DFT results

| Compound | Symmetry | Functional | Result |
|---|---|---|---|
| Ce2Fe3CoP4 | C222 | DFT-r2SCAN | bulk modulus 144 GPa |
| GaAl2N3 | P3m1 | PET-OMat-S (machine-learned potential) | mean lattice thermal conductivity at 300 K 122.8 W/(m K); lattice thermal conductivity across the c axis at 300 K 144.8 W/(m K); lattice thermal conductivity along the c axis at 300 K 78.64 W/(m K); mean lattice thermal conductivity at 300 K with a single isotope of each element 129.3 W/(m K) |